| crystal | space group | case | method | remark | result |
|---|---|---|---|---|---|
| NaP2SbS6 | P2_1 | As at the S position (site 5 of 6), 1 of 24 replaced | vdW-DF-cx | - | net spin moment of the cell 1 μB; largest spin moment on one atom 0.608 μB |
| Sr3ZnPtO6 | R-3c | Ga substituting for Zn, 1 in 4 | r2SCAN+D3(BJ) | - | net spin moment of the cell 1 μB; largest spin moment on one atom 0.279 μB |
| LaMn2Al2C | P4/mmm | neutral La-site vacancy, cell size N_atoms = 24 | HISS | doubtful | net spin moment of the cell 22.18 μB |
| β-bismuth tantalate | - | Fe at the Ta position (site 2 of 2), doped with 12.5% iron | AM05+U | - | net spin moment of the cell 3 μB; largest spin moment on one atom 2.745 μB |
| Y2MnNi3Ga4 | P-4m2 | neutral Ga-site vacancy (site 2 of 3), cell size N_atoms = 30 | r²SCAN | doubtful | net spin moment of the cell 10.53 μB |
| Li7TaO6 | R3 | Ir at the Ta position, 1 of 4 replaced | SCAN | - | net spin moment of the cell 2 μB; largest spin moment on one atom 1.146 μB |
| LiNbO3-type ZnTiO3 | R3c | Ir substituting for Zn, 1 in 8 | r2SCAN+D3(BJ)-ATM | - | net spin moment of the cell 1 μB; largest spin moment on one atom 0.122 μB |
| Cr2FeGaN | P4/mmm | neutral Fe-on-Ga antisite, 30-atom cell | r²SCAN | - | net spin moment of the cell 47.19 μB |
| MgPb2S2Se | P-3m1 | neutral antisite Pb on the S sublattice, cell size N_atoms = 24 | PBEsol | doubtful: the moment doesn't fit the electron count, so bands are partly filled on this k-mesh | net spin moment of the cell 1.657 μB; largest spin moment on one atom 0.328 μB |
| cadmium oxide | R3m | Cu at the Cd position (site 2 of 3), 1 of 21 replaced | r2SCAN+D3(BJ) | - | net spin moment of the cell 1.074 μB; largest spin moment on one atom 0.693 μB |
| Cd5HgSe6 | P31m | Au at the Cd position (site 2 of 2), 1 of 15 replaced | TASK | doubtful | net spin moment of the cell 0.453 μB; largest spin moment on one atom 0.103 μB |
| cadmium cyanamide | R-3m | vanadium at the Cd position, doped with 25% vanadium | PBEsol+U | - | net spin moment of the cell 3 μB; largest spin moment on one atom 2.325 μB |
| BeCu2I4 | I-42m | neutral Be vacancy, 35-atom cell | r²SCAN | doubtful: the moment doesn't fit the electron count, so bands are partly filled on this k-mesh | net spin moment of the cell 0.807 μB; largest spin moment on one atom 0.045 μB |
| TiSi2-type RuAl2 | - | Ca at the Ru position, 1 of 8 replaced | HSE06 | doubtful | net spin moment of the cell 0.000 μB |
| α-quartz germanium dioxide | P3_121 | Cd at the Ge position, 1 of 9 replaced | LAK | - | net spin moment of the cell 2 μB; largest spin moment on one atom 0.708 μB |
| MnZn2WO6 | R3 | Ag at the Mn position, 1 of 4 replaced | r²SCAN | not the ground state | net spin moment of the cell 14 μB; largest spin moment on one atom 4.004 μB |